DFT results

DFT-LDA gives Ti8C5 in R-3m (remark: doubtful: the average over energy may be far from the value at the Fermi level itself, and can even change the other way) a mean density of states in a window of roughly ±0.4 eV centred on EF of 0.517 states/eV per atom.

HSE06@PBE gives the (110) surface of ZnO in F-43m (11.5 Å film) an ionization potential (IP) of 7.48 eV. As measured, ZnO (P63mc) has an ionisation energy of 7.82 eV (photothreshold).

DFT (PBEsol) predicts that a substitutional silicon impurity at the gallium site (site 1 of 2) in In3Ga2AlP6 in P3m1 (1 of 6 replaced) has an a of 4.003 Å, a cell parameter along the c axis of 19.61 Å, an avg. dopant–NN distance (4 neighbors) of 2.315 Å and a relative change in mean atomic volume of -0.252 %.

rev-vdW-DF2 predicts that a 2D form of InGaS2 in P-3m1 (layer count 1) (remark: doubtful) has a CBM depth below vacuum of 4.77 eV.